DFT results

When KO₄Se (space group P-1, triclinic) (+1.5% uniaxial strain along [100]) is calculated with GGA-PBEsol, the energy relative to the unstrained cell is 0.037 meV/atom and the uniaxial stress, positive in tension is 0.215 GPa. When cubic AlF₆K₃ (-1% biaxial strain in the (001) plane) is calculated with GGA-PBEsol, the energy relative to the unstrained cell is 1.442 meV/atom and the mean in-plane stress, positive in tension is -1.164 GPa. When Nb6AlGaC2 (space group Amm2) (+1% biaxial strain in the (010) plane) is calculated with PET-OMat-S (machine-learned potential), the energy relative to the unstrained cell is 2.116 meV/atom and the mean in-plane stress, positive in tension is 2.218 GPa. We ran GGA-PBEsol on MoO₈WZr (space group Cm, monoclinic) (+0.75% uniaxial strain along [010]) and found that its energy relative to the unstrained cell is 0.310 meV/atom and its uniaxial stress, positive in tension is 0.693 GPa. We ran PET-MAD-S 1.6 (machine-learned potential) on LaN₂Zr (space group R-3m, rhombohedral) (+2.25% biaxial strain in the (0001) plane, other dimensions held) and found that its energy relative to the unstrained cell is 16.00 meV/atom and its mean in-plane stress, positive in tension is 7.483 GPa. When CdZnSSe (space group P63mc) (+2% biaxial strain in the (10-10) plane, other dimensions held) is calculated with GGA-PBEsol, the energy relative to the unstrained cell is 7.622 meV/atom and the mean in-plane stress, positive in tension is 2.665 GPa. We ran r²SCAN on B5PAs3Sb (space group R3m) (+2% biaxial strain in the (10-10) plane) and found that its energy relative to the unstrained cell is 11.73 meV/atom and its mean in-plane stress, positive in tension is 6.468 GPa. We ran SevenNet-l3i5 (machine-learned potential) on AlBaFO₄Sr₂ (space group I4/mcm, tetragonal) (-2.4% biaxial strain in the (110) plane) and found that its energy relative to the unstrained cell is 10.61 meV/atom and its mean in-plane stress, positive in tension is -4.799 GPa. When Cu₃Pt (space group Pmm2, orthorhombic) (-2% uniaxial strain along [010]) is calculated with PET-OMat-S (machine-learned potential), the energy relative to the unstrained cell is 3.323 meV/atom and the uniaxial stress, positive in tension is -4.095 GPa. When Ge₂NbSc₂Ti (space group P-4m2, tetragonal) (+3% biaxial strain in the (001) plane, other dimensions held) is calculated with PET-OMAD-S (machine-learned potential), the energy relative to the unstrained cell is 21.86 meV/atom and the mean in-plane stress, positive in tension is 6.002 GPa. We ran PET-OMat-S (machine-learned potential) on TiTa3B4 (space group Pmm2) (-2.4% uniaxial strain along [001]) and found that its energy relative to the unstrained cell is 10.49 meV/atom and its uniaxial stress, positive in tension is -12.93 GPa. When ordered Cu₂Hf₀.₅Zr₀.₅Se₃ (space group Pm, monoclinic) (+0.8% uniaxial strain along [010]) is calculated with r2SCAN+D3(BJ), the energy relative to the unstrained cell is 0.451 meV/atom and the uniaxial stress, positive in tension is 0.925 GPa. When Br₄GaHg (space group P-1, triclinic) (+4.5% biaxial strain in the (001) plane) is calculated with PET-OMAD-S+D3(BJ) (machine-learned potential), the energy relative to the unstrained cell is 7.774 meV/atom and the mean in-plane stress, positive in tension is 0.799 GPa. When Ti2Pt3Ni3 (space group Pmmm) (+0.5% uniaxial strain along [010]) is calculated with r²SCAN, the energy relative to the unstrained cell is 0.205 meV/atom and the uniaxial stress, positive in tension is 1.200 GPa. We ran SOGGA on stannite-type Cu₂HgSnTe₄ (+2.4% uniaxial strain along [001], other dimensions held) and found that its energy relative to the unstrained cell is 3.352 meV/atom and its uniaxial stress, positive in tension is 1.610 GPa. We ran EAM (force field) on FeMoTi₆ (space group I4/mmm, tetragonal) (+1.5% uniaxial strain along [001]) and found that its energy relative to the unstrained cell is 0.311 meV/atom and its uniaxial stress, positive in tension is 0.357 GPa.